Computed values

Formula; Space group; System; Theory; Remark; Result
Ag2In2S3O; Pm; -; GGA-PBEsol; -; bulk modulus 51 GPa
CaPtGa5; P4/mmm; cadmium substituting for gallium (12-fold site), 1-in-20 replacement; optB86b-vdW; -; density of states within about 0.4 eV of the Fermi level 0.313 states/eV per atom
Zr2FeIn; P4/mmm; -; GGA-PBEsol; -; volume 19 Å³/atom
La3Pt2In3; P-62m; Ca substituting for La, 1 in 9; r²SCAN; doubtful: it includes the strain energy of another functional's geometry; substitution energy 0.6 eV